Calculated properties

L21 Co₂FeAl by r2SCAN -> calculated E_g 0.00 eV
TlRbAu₂O₄ in #38, on the lattice of CsRbAu2O4 by HSE06@PBE -> calculated E_g 3.02 eV